DFT results

ωB97M-V//ωB97X-D3(BJ) run on the gas-phase dissociative electron attachment e⁻ + AlOCl2 → AlCl2 + O⁻ (remark: not checked against measurements) finished: minimum energy thermochemically required for the reaction at 0 K = 3.17 eV
vdW-DF2 run on SiF2/Ru(0001), clean surface, molecularly adsorbed at 0.99 per nm² (remark: the same calculation in r2SCAN+rVV10 missed its lab check) finished: adsorption energy, defined as E(adsorbate/surface) − E(surface) − E(free adsorbate) = -1.97 eV
LAK on r2SCAN geometries run on amorphous In-Ga mixed oxide with a molar In-to-Ga ratio of 1:5, Ga atom (neighbours O at 1.88, 1.93, 2.00 and 2.16 Å; H at 1.55 Å; nearest metal Ga at 2.83 Å; 1.55 Å from the defect) at an O vacancy holding two H (charge +2; as one H on metal and a hydroxyl; the missing O was bonded to 3 Ga; nearest metals Ga at 2.0 Å, Ga at 2.2 Å, Ga at 2.6 Å, Ga at 3.2 Å and Ga at 3.4 Å) (remark: such values missed their lab check; a learned potential made the glass) finished: ⁷¹Ga quadrupolar coupling constant C_Q = -39.8 MHz, electric-field-gradient (EFG) asymmetry η = 0.30
optB88-vdW//rev-vdW-DF2 run on SiClF2* → SiF2* + Cl* on the Si-terminated C54-TiSi2(111) surface (remark: not checked against measurements) finished: reaction energy relative to isolated adsorbed species, without coadsorbate interactions = 0.26 eV
r2SCAN on HSE06 geometries run on diamond cubic Si, boron-carbon pair (B_{Si}–C_{i}), charge 0, spin 1/2, about C2v symmetry, nucleus: B with 1 C at 1.47 Å and 2 Si at 2.04 Å, part of the defect, 1.47 Å from the atom with the most spin (remark: in a test radical the isotropic part was over 25% off the all-electron value) finished: isotropic component of the boron-11 hyperfine interaction = -27.2 MHz, ¹¹B anisotropic hyperfine constant b (A∥ = a + 2b) = -1.54 MHz
RPBE ΔSCF on r2SCAN+rVV10 geometries run on bare cubic TaN(100), distorted, Cl atom (bonded to Mo, and to Ta of the surface; one of 2 alike) of intact adsorbed MoO2Cl2, coverage 0.65 per nm² (remark: its lab check passed, but had no case like this; the thin slab distorts; the surface is metastable, as it has a lower form; the slab is probably too thin, so it may be 0.4 eV off) finished: binding energy of the Cl 2p3/2 photoemission line (zero at the Fermi level, calibrated using one measured line) = 199.23 eV
ωB97M-V/SMD//B3LYP-D4 run on Ge-Ge scission by OH⁻(aq) (Ge model cluster: Ge(GeH3)(OH)2-GeH3), 3 extra explicit H2O, [etchant] = 1 M, associative pathway (remark: this method missed its lab check; the change with temperature is unreliable; ωB97M-V's barriers for Ge and SiGe are far above those from measured etch rates) finished: largest free energy barrier at 80 °C measured from the reactants or any preceding minimum = 86.0 kJ/mol, log10 of the pseudo-first-order Eyring rate constant per bond in s⁻¹ at 80 °C and 1 mol/L etchant = 0.1
r2SCAN+rVV10 run on wurtzite Al0.67Sc0.33N with 16.7% La on the cation sublattice, (0001)-oriented film at +2% epitaxial strain, biaxial, one Al24Sc16La8N48 special quasirandom structure, uniform switching through the hexagonal layered (h-BN-type) phase (remark: not checked against measurements) finished: polarisation switching barrier = 177.4 meV per formula unit, relative energy of the reversed state (initial state = 0, dopants not redistributed) = 7.9 meV per formula unit, spontaneous polarisation along c, taken as half the switched charge = 83.5 μC/cm2
r2SCAN+rVV10//rev-vdW-DF2 run on NH3 adsorbed on (CH3)3CN-precovered Mo(110) with 1.7 (CH3)3CN per nm², slab area 1.75 × 10⁻¹⁴ cm² per cell (remark: the same calculation in rev-vdW-DF2 missed its lab check on clean surfaces; the clean surface's cell may differ in width) finished: adsorption energy relative to that on the clean surface (positive = destabilized) = 0.11 eV
DFT (LDA) run on wurtzite GaN co-doped with Zn (16.7% of cation sites) and Si (16.7% of cation sites), relaxed lattice parameters and positions (zero stress), one Ga32Zn8Si8N48 SQS, no configurational averaging (remark: the same calculation in HSE06 missed its lab check) finished: calculated E_gap (counting any defect levels) = 1.5 eV
r2SCAN+rVV10//rev-vdW-DF2 run on Al(C2H5)Cl* dissociation to Al(C2H5)* + Cl* on the (110) face of the γ phase of TiAl, Al-terminated (remark: this method puts whole depositions too far uphill; the slab's lower magnetic state isn't used) finished: reaction energy relative to isolated adsorbed species, without coadsorbate interactions = 0.17 eV
transition-state theory on r2SCAN+rVV10 run on amorphous SiO2 with 4.1 OH per 100 Å² of surface, reaction O-[C4H12NSi]* + Hf(MeCp)2Me2 → O-Hf(MeCp)2Me* + [C4H12NSi]Me (Hf(MeCp)2Me2 = dimethylbis(methylcyclopentadienyl)hafnium) at a full inhibitor layer of bis(dimethylamino)dimethylsilane (bound by SiMe2(NMe2)2 + H* → SiC4H12N* + C2H7N; 2.1 per nm²), less one molecule per cell,, 1.45 nm² slab cell, gas phase at 10 Pa (remark: not checked against measurements; a higher saddle may lie on the way; from a constrained structure, not a true saddle; one patch of a glass that a learned potential made; the reference layer relaxed to a lower form; the slab has a lower form; the true top may be higher; with estimated vibrations) finished: log10(r_net / s⁻¹) per site at 150 °C, competing reactions neglected = -26.5, log10(r_net / s⁻¹) per site at 250 °C, competing reactions neglected = -21.9, log10(r_net / s⁻¹) per site at 350 °C, competing reactions neglected = -18.8
HSE06 ΔSCF on r2SCAN geometries run on amorphous InGaZnO4, non-defective cell, melt-quench realization 2 (remark: such values missed their lab check; a learned potential made the glass) finished: change in the mean O 1s − In 3d binding energy difference relative to crystalline In2O3 = -0.02 eV, change in the average O 1s − Ga 2p binding energy difference relative to crystalline β-Ga2O3 = -0.46 eV, change in the mean O 1s − Zn 2p binding energy difference relative to crystalline ZnO = -0.49 eV
rev-vdW-DF2 run on AlH2I(ads) on NiAl(110) with Al/Ni termination (remark: this method missed its lab check on binding energies) finished: ΔG_ads (harmonic approximation, 200 °C, 10 Pa) = -0.74 eV, ΔG_ads (harmonic approximation, 300 °C, 10 Pa) = -0.47 eV, ΔG_ads (harmonic approximation, 400 °C, 10 Pa) = -0.21 eV
rev-vdW-DF2//r2SCAN+rVV10 run on H-covered Pt(111) at a coverage of 11.2 H atoms/nm², starting from the clean surface, periodic surface cell, 0.80 nm² in area (remark: r2SCAN+rVV10 missed its lab check on level shifts; r2SCAN+rVV10's magnetism here may be an artefact) finished: work function (WF) = 5.43 eV, ΔWF vs. unmodified surface = -0.50 eV
rev-vdW-DF2//r2SCAN+rVV10 run on W(110) (clean surface), reaction Hf(NO3)4 → HfN4O12* (with its ring open) at a full inhibitor layer of acetylacetone (enol) (bound by Hacac → C5H7O2* + ½ H2; 2.7 per nm²), less one molecule per cell,, 1.48 nm² of surface per supercell (remark: not checked against measurements; its electronic state is in doubt; other bonds change too) finished: ΔE, separated reactants → adsorbed products = -16.42 eV